Simulation summary

crystal, symmetry, system, method, remark, result
orthorhombic SrHf₇C₈, "Fmmm, #69", close pair, PBEsol, doubtful, interaction energy of the pair (negative for attraction) -0.419 eV
Si3C2Ge, Pmn21, "(100) surface, 7.8 Å film", LDA, -, electron affinity 4.8 eV
rhombohedral Sn₄Cd₃HgSe₈, "R3m, #160", -, HSE06+D3, -, density 5.548 g/cm³; mean distance to the nearest neighbour 2.655 Å; lattice constant a 8.371 Å; lattice constant c 24.33 Å; mean distance from Hg to its 4 nearest neighbours 2.649 Å; mean distance from Cd to its 4 nearest neighbours 2.656 Å
orthorhombic BaCaZnP₂, "Cmc2₁, #36", -, PET-OMat-S (machine-learned potential), without LO-TO splitting, top optical phonon 276 cm⁻¹
(010)-oriented monoclinic Li₃TaO₄ surface, "C2/m, #12", 6.1 Å film, PBEsol, -, electron affinity 2.5 eV
tetragonal RbAuC₂, "P4/mmm, #123", "neutral Cuᵢ defect, 32-atom cell", DD-RSH-CAM, doubtful, net spin moment of the cell 0.000 μB; largest spin moment on one atom 0.000 μB
(110)-oriented tetragonal Ti₂Pd₂GaBi surface, "I4̄2d, #122", 4.3 Å film, r2SCAN+D3(BJ), -, electron affinity 4.2 eV
monoclinic MnFe₃Sn₂F₁₂, "C2, #5", -, r2SCAN, doubtful: the cell and its end members may not have kept one structure, energy of mixing from Mn2SnF6 and Fe2SnF6 in the P-31m structure -8.520 meV/atom
triclinic TeI₄, "P1̄, #2", -, rVV10, -, lattice constant a 7.125 Å; lattice constant b 7.257 Å; lattice constant c 8.472 Å
(101̄0)-oriented trigonal CoAg₂Cu₃ surface, "P3̄m1, #164", 9.2 Å film, PBEsol+SOC, doubtful: it includes the strain energy of another functional's geometry, surface energy 1.3 J/m²
tetragonal TaMnNi₆, "P4/mmm, #123", -, AM05, -, density of states within about 0.4 eV of the Fermi level 0.627 states/eV per atom; spin polarisation near the Fermi level 21.03 %; largest spin moment on one atom 3.379 μB
1T-PdSe₂, -, -, LDA, doubtful: it includes the strain energy of another functional's geometry, energy of formation -0.3 eV per atom